The (11-20) facet of CuRu3 in No. 187 (8.1 Å film) was studied in GGA-PBEsol (remark: doubtful: it includes the strain energy of another functional's geometry), where its surface energy equals 3.18 J/m2.
Within PW91, the (001) facet of rutile titanium dioxide (7.4 Å film) is found to have a surface energy of 1.66 J/m2. When TiO2 (rutile, P42/mnm) is measured, the mean surface energy is 2.2 J/m² (anhydrous surface).
Within LDA, the (100) facet of Al5As3P2 in No. 119 (5.9 Å film) (remark: doubtful: it includes the strain energy of another functional's geometry) is found to have a surface energy of 1.05 J/m2.
Within SevenNet-l3i5 (machine-learned potential), the (10-10) surface of Zr2InC MAX phase in P63/mmc (5.8 Å film) is found to have a surface energy of 1.51 J/m2.
Within SevenNet-0 (machine-learned potential), the (10-10) facet of HfNi2Sb in No. 194 (11.0 Å film) is found to have a surface energy of 1.64 J/m2.
Within GGA-PBEsol, the (11-20) facet of As2In3Sb in No. 156 (4.4 Å film) is found to have a surface energy of 0.40 J/m2.
Within EAM (force field), the (100) facet of orthorhombic Ni3Ta (10.6 Å film) is found to have a surface energy of 2.08 J/m2.
Within GGA-PBEsol, the (010) facet of MoTi in No. 65 (4.6 Å film) is found to have a surface energy of 2.48 J/m2.
Within GGA-PBE, the (11-20) facet of GaInPSb in No. 156 (6.3 Å film) (remark: doubtful: it includes the strain energy of another functional's geometry) is found to have a surface energy of 0.25 J/m2.
The (111) facet of vacancy-ordered double perovskite rubidium hexachlorotitanate in No. 225 (11.8 Å film) was studied in LDA (remark: doubtful: it includes the strain energy of another functional's geometry), where its surface energy equals 0.11 J/m2.
Within r²SCAN, the (11-20) facet of CHfN3Ti3 in No. 160 (4.6 Å film) (remark: doubtful: it includes the strain energy of another functional's geometry) is found to have a surface energy of 3.25 J/m2.
Within GGA-PBEsol, the (010) facet of orthorhombic cesium lead bromide (4.5 Å film) is found to have a surface energy of 0.13 J/m2.